Computed values

When WCrFeAl [F-43m] is calculated with r2SCAN, the unsigned on-site spin magnetic moment (W, w/ SOC) is 0.16 μB and the net spin magnetisation including spin-orbit coupling is 1.08 μB per formula unit.
When AgCl₈Li₂Pu [No. 2] is calculated with r2SCAN+U, the unsigned on-site spin magnetic moment (Ag, w/ SOC) is 0.33 μB and the unsigned on-site spin magnetic moment (Pu, w/ SOC) is 3.68 μB.
When LiTaMo2O6 [R3] is calculated with r2SCAN+U, the unsigned on-site spin magnetic moment (Mo, w/ SOC) is 1.73 μB.
When Ba₂LaO₆Pt [No. 225] is calculated with r2SCAN, the unsigned on-site spin magnetic moment (Pt, w/ SOC) is 0.18 μB and the net spin magnetisation including spin-orbit coupling is 0.49 μB per formula unit.